First-principles data

| compound | theory | remark | log10 of the binding constant at 25 °C |
|---|---|---|---|
| the aqueous equilibrium [VOF2(H2O)3] + F⁻ ⇌ [VOF3(H2O)]⁻ + 2 H2O | ωB97M-V/C-PCM//B3LYP-D4 with no outer waters | the same calculation in ωB97M-V/SMD missed its lab check | 17.7 |